First-principles data

Mg3CrGa12As16 (I-43m) by r2SCAN+rVV10 → density 4.84 g/cm3, energy above the lowest-energy combination of other phases 133 meV/atom, cohesive energy (E_coh) 3.30 eV atom⁻¹, N(EF) 0.24 per eV per atom
Mg5Bi2Te2 (P4_2/nmc) by r2SCAN+rVV10 → density 4.58 g/cm3, energy above the lowest-energy combination of other phases 24 meV/atom, cohesive energy (E_coh) 2.74 eV atom⁻¹